{"compound": "CaMgSi₂Sr₂", "space_group": "Pccm", "method": "r²SCAN", "formation energy [eV/atom]": -0.46}
{"compound": "LaCoAl2", "space_group": "Cmcm", "method": "r²SCAN", "formation energy [eV/atom]": -0.44}